First-principles data

| compound | space group | system | method | average volume per atom [Å³ per atom] |
|---|---|---|---|---|
| Na₂LiSbO₄ | P6̄m2 | - | GGA-PBE | 13.5 |
| B32 lithium aluminide | - | ε_biax = +0.75% in the (001) plane | SevenNet-l3i5 (machine-learned potential) | 16.1 |